First-principles data

Si(110) with hydrogen termination, neutral In atom on Si's site, calculated in a cell of 1.25 square nanometers by r2SCAN+rVV10 → Hirshfeld charge of the In atom (in the top atomic layer) 0.16 e, Hirshfeld charge of the In atom (in the second atomic layer) 0.10 e, Hirshfeld charge of the In atom (in the third atomic layer) 0.09 e, Hirshfeld charge of the In atom (in the fourth atomic layer) 0.08 e, Hirshfeld charge of the In atom (in the sixth atomic layer) 0.08 e, Hirshfeld charge of the In atom (in the top atomic layer, without that site's H) 0.21 e
clean Si(001)-2×1, with its top layer of Sb, reaction In (adatom) + Sb (top layer) → In (top layer) + Sb (adatom) (incorporation of an adatom), calculated in a cell of 2.36 square nanometers by r2SCAN+rVV10 (remark: includes a rearrangement of the surface) → Hirshfeld charge of the In atom (as an adatom) 0.19 e